Calculated properties

Within HSE06@PBE, Y2InGaS6 [P-6m2] (at 4.5 GPa) is found to have a calculated lowest direct band-gap energy E_dir of 1.461 eV.

Within AM05, ZrGe2SiO8 [P3m1] is found to have a calculated lowest direct band-gap energy E_dir of 2.820 eV.

Within LDA+U, ordered Ge0.5Sn0.5O [P4mm] is found to have a calculated lowest direct band-gap energy E_dir of 1.832 eV.

Cd3PbS2Se2 [Pm] was studied in GGA-PBE, where its calculated lowest direct band-gap energy E_dir equals 1.320 eV.

GeSiO4 [Cmmm] (-0.8% biaxial strain in the (001) plane) was studied in HSE06@PBE, where its calculated lowest direct band-gap energy E_dir equals 4.737 eV.

SrPb2TeO6 [Fm-3m] was studied in GGA-PBEsol, where its calculated lowest direct band-gap energy E_dir equals 2.166 eV.

Within HSE06@PBE, ordered Si0.5Ge0.5C7 [Imm2] (-0.75% isotropic strain within the (100) plane) is found to have a calculated lowest direct band-gap energy E_dir of 2.707 eV.

Within LAK, HfSnO4 [P-4m2] is found to have a calculated lowest direct band-gap energy E_dir of 3.084 eV.

Within r2SCAN meta-GGA, La2ScAlO6 [I4/m] (+1.6% isotropic strain within the (001) plane) is found to have a calculated lowest direct band-gap energy E_dir of 4.165 eV.

TaVO5 [Pnma] (-1.2% isotropic strain within the (001) plane) was studied in HSE06 hybrid DFT, where its calculated lowest direct band-gap energy E_dir equals 3.513 eV.

Within RPBE, high-temperature clinoenstatite (magnesium metasilicate) is found to have a calculated lowest direct band-gap energy E_dir of 4.986 eV. In experiments on MgSiO3 (enstatite, Pbca), the band gap is 8.8 eV (300 K, normal-incidence specular reflectance).

Within HSE06@PBE, Hf2ZrO6 [P-3m1] (at 10 GPa) is found to have a calculated lowest direct band-gap energy E_dir of 5.688 eV.

Within revPBE+D3(BJ), ordered AlP0.5As0.5 [R3m] (at 3 GPa) is found to have a calculated lowest direct band-gap energy E_dir of 2.255 eV.

Within GW (G0W0@LDA), K3Cl2I [P-6m2] (at 4 GPa) is found to have a calculated lowest direct band-gap energy E_dir of 5.569 eV.

Sc5AlN6 [C2/m] (-0.5% isotropic strain within the (001) plane) was studied in GGA-PBE (remark: doubtful: the gap is so narrow that the bands may be crossed or inverted), where its calculated lowest direct band-gap energy E_dir equals 0.682 eV.

Within GW (G0W0@PBE), aluminum nitride is found to have a calculated lowest direct band-gap energy E_dir of 5.786 eV. In experiments on it, the band gap is 6.0 eV (direct).

CdHgSSe [R3m] (-3% isotropic strain within the (0001) plane) was studied in HSE06 hybrid DFT, where its calculated lowest direct band-gap energy E_dir equals 0.774 eV.

Within r2SCAN meta-GGA, Al4P3As [Pm] is found to have a calculated lowest direct band-gap energy E_dir of 2.142 eV.

CsKPb2Cl6 [P4/mmm] (lattice fixed to that of CsKSn2Cl6) was studied in HSE06@PBE, where its calculated lowest direct band-gap energy E_dir equals 2.201 eV.

Within HSE06@PBE, Ca2NH [P-3m1] is found to have a calculated lowest direct band-gap energy E_dir of 2.933 eV.

CdMg2O3 [P3m1] was studied in PBE0@PBE, where its calculated lowest direct band-gap energy E_dir equals 3.112 eV.

bulk Janus 3R-MoSSe was studied in GW (G0W0@PBE), where its calculated lowest direct band-gap energy E_dir equals 2.040 eV.

Within HSE06@PBE, WMoS3Se [P3m1] (-0.5% isotropic strain within the (0001) plane) is found to have a calculated lowest direct band-gap energy E_dir of 2.355 eV.

Within r2SCAN+rVV10, Zn2InAlO5 [P6_3/mmc] is found to have a calculated lowest direct band-gap energy E_dir of 2.113 eV.